Crystal & Symmetry & Theory & Result \\
\hline
Rb$_2$PmBiS$_4$ & P2/m, monoclinic & r2SCAN+rVV10 & mean Bader charge (Rb) 0.80 e; mean Bader charge (Pm) 1.96 e; mean Bader charge (Bi) 1.39 e; mean Bader charge (S) -1.23 e \\
AuRuTe4 & P2/m & r2SCAN+rVV10 & wavelength (dip in reflectance) 460 nm; reflectance (dip in reflectance) 46 % \\
HfTa$_4$Ir$_5$ & P4/mmm, tetragonal & DFT (r2SCAN) & absorption of a small sphere in water (400 to 700 nm) 8.6 μm²/μm³; absorption of a small sphere in water (700 to 1350 nm) 8.8 μm²/μm³ \\
Sn$_2$SiS$_4$ & P2$_1$/m, monoclinic & r2SCAN+rVV10 shifted to the HSE06 gap & refractive index at 589 nm (nearly perpendicular to the bc plane) 3.01; refractive index at 589 nm (at 4° from c) 3.15; refractive index at 589 nm (along b) 3.28 \\
CuNi(SO$_4$)$_2$ & P2$_1$/c, monoclinic & r2SCAN+U & electron density of states mass 13 m_e; effective density of conduction states at 300 K 1.1e+21 per cm³; distance to the next conduction band of its spin 2.31 eV; hole mass 3.9 m_e; hole density of states mass 6.3 m_e; effective density of valence states at 300 K 3.9e+20 per cm³ \\
NbCrFe & Amm2 & DFT (r2SCAN) & elastic constant (C11) 259 GPa; elastic constant (C12) 126 GPa; elastic constant (C13) 110 GPa; elastic constant (C22) 300 GPa; elastic constant (C23) 134 GPa; elastic constant (C33) 313 GPa \\
CaCo$_5$Ge$_3$ & Cmcm, orthorhombic & DFT (r2SCAN) & formation energy -0.18 eV/atom \\
BaAu12 & I4/mmm & DFT (r2SCAN) & electrons per atom (filled shells, Ba 5p) 6.0; band centre from the Fermi level (filled shells, Ba 5p) -13.49 eV; electrons per atom (filled shells, Au 5d) 9.8; band centre from the Fermi level (filled shells, Au 5d) -4.22 eV \\